We ran r2SCAN ΔSCF on r2SCAN+rVV10 geometries on a Cl atom (bonded to B) of intact adsorbed BCl3 on hydroxylated α-cristobalite SiO₂(101) (single silanols, 4.9 OH/nm²) (coverage 0.61 per nm²) (remark: not checked against measurements) and found that its chemical shift ΔEb of the chlorine 2p3/2 binding energy relative to chlorine bonded to boron in BCl₃ vapour is -2.08 eV, its Cl 2p3/2 initial-state shift vs. B-bound Cl in BCl₃(g) is -1.38 eV and its final-state relaxation contribution to the Cl 2p3/2 chemical shift from chlorine bonded to boron in the free BCl₃ molecule is -0.70 eV.